## Rh3AlCo2Se2S6 in R-3m
r2SCAN+rVV10 results
ΔHf: -0.69 eV per atom

## sillimanite (Al2SiO5)
DFT (r2SCAN) results
ΔHf: -3.20 eV per atom
expt.: formation enthalpy = -2585.8 kJ/mol (sillimanite, 298.15 K)

## Zr2NTe2 in P-3m1
DFT (r2SCAN) results
ΔHf: -1.22 eV per atom

## PtPd2Cu3O6 in Pmna
DFT (r2SCAN) results
ΔHf: -0.70 eV per atom